Simulation summary

Calculations on the reaction O-SiH2(NEt2)* + H2O → O-SiH2(OH)* + HNEt2 (co-reactant's ligand exchange; following O-H* + SiH2(NEt2)2 → O-SiH2(NEt2)* + HNEt2; the grafted Si is bonded to one O of the surface) on alpha-cristobalite SiO2 (101) surface, single silanol coverage 4.9 /nm² (1.63 nm² cell) with ωB97M-V//r2SCAN+rVV10 with a CCSD(T) cluster correction (remark: not checked against measurements) yield a precursor-state adsorption energy before reaction (negative = bound) of -0.64 eV, a reaction energy ΔE, separated reactants → separated products of -0.24 eV, a reaction energy ΔE, separated reactants → adsorbed products (before desorption) of -1.09 eV and a desorption energy of the volatile product of 0.85 eV.
Calculations on SiH2(NEt2)2 adsorbed on Si(110), with one H on each top Si atom (coverage 0.60 per nm², intact) with ωB97M-V//r2SCAN+rVV10 (remark: not checked against measurements) yield an adsorption energy (negative if bound) of -0.70 eV.
Calculations on CH3CH2C adsorbed on N-terminated ε-TaN(10-11) with RPBE//rev-vdW-DF2 (remark: the same calculation in rev-vdW-DF2 missed its lab check) yield a formation energy referenced to gas-phase CH4 and H2 of 2.29 eV.
Calculations on a Ga atom (bonded to 4 O; 3.02 Å from the defect) at interstitial H (charge -1; as H on metal; nearest metals Zn at 1.6 Å, Zn at 1.7 Å, Zn at 2.9 Å, Ga at 3.0 Å and Zn at 3.2 Å) in amorphous Ga-Zn oxide (Ga:Zn = 1:2) with LAK on r2SCAN geometries (remark: such values missed their lab check; a learned potential made the glass; usually not the lowest form at this charge) yield a nuclear quadrupole coupling constant C_Q of ⁷¹Ga of -23.1 MHz.
With HSE06, we obtain for Zn on Ga's site in InGaZnO4 [P2/m] (Ga and Zn ordered in rows, charge +1, spin 1, about Cs symmetry, nucleus: Zn with 5 O at 1.93 to 2.18 Å, part of the defect, 2.07 Å from the atom with the most spin) (remark: the sign means little, as η is near 1) a ⁶⁷Zn electric quadrupole coupling e²qQ/h of -18.9 MHz and a η of 0.98.
Calculations on the gas-phase insertion Al(CH3)3 + SiCl2 → Al(SiCl2CH3)(CH3)2 with collision theory for hard spheres 5 Å across (remark: not checked against measurements; no saddle was found, and the real rate may be far lower; may be far slower at low pressure) yield a decadic logarithm of an upper limit on the reaction rate constant in cm³ per molecule per second at 100 °C in the high-pressure limit of -9.5, a decadic logarithm of an upper limit on the reaction rate constant in cm³ per molecule per second at 200 °C in the high-pressure limit of -9.4, a decadic logarithm of an upper limit on the reaction rate constant in cm³ per molecule per second at 300 °C in the high-pressure limit of -9.4 and a decadic logarithm of an upper limit on the reaction rate constant in cm³ per molecule per second at 400 °C in the high-pressure limit of -9.3.
Calculations on the reaction Ru(tmm)(CO)3 → C7H5O3Ru* + H* (by C-H scission; Ru(tmm)(CO)3 = tricarbonyl(trimethylenemethane)ruthenium) on Cu2O(100) with 5.6 bridging OH/nm² (model of native copper oxide) (1.43 nm² cell, gas at 10 Pa) with transition-state theory on rev-vdW-DF2//r2SCAN+rVV10 (remark: this method missed its lab check on sticking probabilities; a lower path may exist; with estimated vibrations) yield a log10[k(250 °C)/s⁻¹] for the adsorbed precursor state reacting of -1.6.
Calculations on (cyclopentadienyl)trimethoxohafnium adsorbed on a full inhibitor layer of butanethiol (bound by BuSH → C4H9S* + ½ H2; 5.7 per nm²), less one molecule per cell, on bare Ru(0001) (1.57 nm² cell) with r2SCAN+rVV10 (remark: not checked against measurements) yield a non-dissociative adsorption energy (negative if bound) of -0.73 eV.